First-principles data

## In₆PSb₅ (Pmmm)
DFT-LDA results
remark: doubtful: it includes the strain energy of another functional's geometry
ΔHf: 0.14 eV atom⁻¹

## Zn₂Pb₄S₃Se₃ (C2/m)
DFT (PBEsol) results
calculated band gap Eg: 0.00 eV

## CdI2 (R-3m)
rVV10 results
lattice constant a: 4.312 Å
length of lattice vector c: 40.89 Å
mass density: 5.543 g cm⁻³
mean distance to the closest neighbouring atom: 3.043 Å
measured: CdI2 (α (C6), P-3m1): density = 5.67 g/cm³

## Y₂Se₃ (R-3)
SevenNet-l3i5 (machine-learned potential) results
volume per atom: 30.3 Å^3/atom

## TiTa₂SiC₄ (P3m1), (10-10) biaxial strain, ε = +1%
DFT (PBEsol) results
volume per atom: 12.8 Å^3/atom

## Zn₃SSe₂ (P3m1)
DFT-LDA results
CBM effective mass: 0.11 mₑ

## PdRhV₆ (Pm-3)
r2SCAN meta-GGA results
Poisson's ratio (Voigt–Reuss–Hill average): 0.303
speed of sound (longitudinal, polycrystalline): 6.718 km/s
transverse acoustic velocity vT in polycrystalline form: 3.573 km/s
elastic Debye temperature θD: 499.2 K

## Ca2TiSnO6 (Fm-3m)
SevenNet-0 (machine-learned potential) results
remark: without LO-TO splitting
highest Γ-point phonon frequency: 844 cm-1